Formula & Space group & Case & Functional & Remark & Result \\
\hline
Ag₃AsSe₃ & R3c, rhombohedral & +1.5% biaxial strain in the (0001) plane & mBJ & doubtful & average electron effective mass 0.48 m_e \\
WV₂Si₆ & C222, orthorhombic & -2% uniaxial strain along [001] & HSE06 & - & calculated E_gap 0.00 eV \\
Bi2FeScO6 & P4/mmm & - & r²SCAN & - & density 8.471 g/cc; avg. NN distance r_NN 2.073 Å; cell length a 5.478 Å; unit-cell parameter c 4.016 Å; ⟨d_NN⟩ (Sc site, 6-fold coordination) 2.022 Å \\
Ta₂Bi₂PbO₉ & I4/mmm, tetragonal & on the lattice of BaBi2Ta2O9 & HSE06 & - & onset of the high-absorption region (α ≥ 10/μm) 4.702 eV; reflectivity at 589 nm 17.27 %; n(589 nm) 2.422; imaginary refractive index (589 nm) 0.000; n(193 nm) 2.890; imaginary refractive index (193 nm) 1.875 \\
VFeSc₂O₆ & R3, rhombohedral & - & PBEsol & doubtful & net magnetization 0.30 μB/atom \\
AlGa₆AsSb₆ & R3m, rhombohedral & -1% biaxial strain in the (0001) plane & PBEsol & - & electronic density of states near the Fermi level (within about 0.4 eV) 0.050 states/eV per atom; energy relative to the unstrained structure 2.276 meV per atom; average in-plane normal stress (+ tensile, − compressive) -1.247 GPa \\
MgGeSbAs & Ama2, orthorhombic & C2 order with 58% unlike pairs & PBEsol & - & atomic volume 27.9 Å3/atom \\
ordered MgS₀.₂₅Se₀.₇₅ & Amm2, orthorhombic & - & HSE06 & - & cell length a 4.151 Å; b lattice parameter 8.307 Å; unit-cell parameter c 11.74 Å; density 3.004 g/cc; avg. NN distance r_NN 2.514 Å; shortest bond length from Se to its first coordination sphere 2.550 Å \\
Ni₂W & C2/m, monoclinic & - & PBEsol & - & softest optical mode frequency at q = 0 (negative if unstable) 136.5 cm^-1 \\
BeOsSi & I4mm & - & r2SCAN0 & - & calculated E_gap 2.04 eV \\
PbBe₃S₄ & P-43m, cubic & - & PBEsol+D3(BJ) & doubtful: the cell is unstable against strain in DFT & single-crystal elastic constant C11 97.80 GPa; single-crystal elastic constant C12 62.04 GPa; single-crystal elastic constant C44 -36.15 GPa \\
NiCo₃ & P-6m2, hexagonal & at 16 GPa & AM05 & - & electronic density of states near the Fermi level (within about 0.2 eV) 0.943 states/eV per atom; average v_F 3.069 10⁵ m/s; spin polarisation in the vicinity of the Fermi level -62.37 %; max. atomic spin moment m_s 1.531 μ_B \\
Re₇V₂ & P-3m1, trigonal & - & PBEsol & - & electronic density of states near the Fermi level (within about 0.2 eV) 0.815 states/eV per atom \\
Al₃Co₂Cu & I4/mmm, tetragonal & +4.5% shear strain between [100] and [001] & r²SCAN & - & calculated E_gap 0.00 eV \\
Co₂TiSi₆ & P-3m1, trigonal & -2% biaxial strain in the (11-20) plane & revTPSS & - & calculated E_gap 0.00 eV \\
PbN3Br & P21/m & - & PBEsol & - & average electron effective mass 0.95 m_e \\